First-principles data

r²SCAN run on amorphous InGaZnO_x (In/Ga/Zn molar ratio 1/4/1), 12 Zn atoms, quenched sample no. 7, free of defects (remark: such values missed their lab check; a learned potential made the glass) finished: average absolute nuclear quadrupole coupling constant C_Q of ⁶⁷Zn across all sites = 23.6 MHz, mean absolute ⁶⁷Zn quadrupolar coupling constant C_Q over the 7 sites coordinated by 4 O atoms = 28.2 MHz, mean absolute ⁶⁷Zn quadrupolar coupling constant C_Q over the 5 sites coordinated by 5 O atoms = 17.0 MHz